Simulation summary

| Compound | Case | Functional | Remark | Result |
|---|---|---|---|---|
| hydroxylated α-cristobalite SiO2(101) (single silanols, 4.9 OH/nm²) | band of the Si-O stretch of OH bonded to Si (mixed with the motion of the slab's own bonds; 5 modes per cell) at the reacting site after the step O-SiMe3* + Al2Me6 → O-Al2Me5* + SiMe4 (earlier: SiMe3(NMe2) binds at O-H and loses NMe2 as HNMe2), lateral cell size 1.6 nm² | GGA-PBEsol | such values missed their lab check in r2SCAN+rVV10; the product may have lower forms | harmonic freq. (intensity-weighted avg.) 954 1/cm |
| NH2/NH-terminated β-Si3N4(0001) (6.0 NH2 nm⁻², 6.0 NH nm⁻²) | band of the rock of NH2 bonded to Hf and Si (mixed with the Si-N stretch of NH2 bonded to Hf and Si; one mode per cell) at the reacting site before the step N-HfCl2(NH2)* + NH3 → N-HfCl(NH2)2* + HCl (earlier: HfCl4 binds at N-H and loses Cl as HCl, then NH3 replaces the grafted group's Cl with NH2, releasing HCl), lateral cell size 1.5 nm² | r²SCAN+rVV10 | such values missed their lab check in r2SCAN+rVV10 | harmonic frequency ω 838 1/cm |
| Si(100)-(2×1), with one H on each dimer atom | band of the rock of CH3 bonded to C (mixed with the motion of the slab's own bonds; skeletal bend at Mo bonded to three N and Si; the 5th highest in wavenumber of 5 such; one mode per cell) at the reacting site after the step Si-H* + Mo(NtBu)2(NMe2)2 → Si-Mo(NtBu)2(NMe2)* + HNMe2, 1.2 nm² cell | r²SCAN+rVV10 | the product may have lower forms; less sure, as it couples to atoms that were held | harmonic frequency ω 366 1/cm; harmonic wavenumber ν̃ of the deuterated analogue (D instead of H) 311 1/cm |